Computed values

Compound; Space group; System; Method; Result
α-potassium bifluoride; I4/mcm; +1.5% uniaxial strain along [100], other dimensions held; MACE-MPA-0 (machine-learned potential); "strain energy per atom 0.525 meV/atom; tension-positive uniaxial stress 0.768 GPa"
Sr₂FeVO₆; P4/mmm; at 4 GPa; PBE; magnetic moment 0.30 μB/atom